A surface Hf atom (bonded to 4 F and 4 O; 2.2 Å below the adsorbate-free surface's top heavy atom) beside intact adsorbed CF3COOH on fluorinated monoclinic HfO2(-111), with 18.3 F per nm² (coverage 0.76 per nm²) was studied in r²SCAN+rVV10 (remark: the surface is metastable, as it has a lower form; a bond of the surface opens), where its shortest Hf–F bond equals 1.89 Å, its longest Hf-F bond distance equals 2.24 Å, its shortest Hf–O bond equals 2.09 Å and its longest Hf-O bond distance equals 2.44 Å.